DFT results

| crystal | method | work of separation [J/m²] | shortest distance across [Å] | contact potential [eV] |
|---|---|---|---|---|
| tetragonal Ta₂Ni(101)/hexagonal Mg(101̄1) | r2SCAN+rVV10 | 2.79 | 2.58 | 0.534 |
| orthorhombic IrGe(101)/hexagonal Mg(0001) | r2SCAN+rVV10 | 2.54 | 2.59 | 1.12 |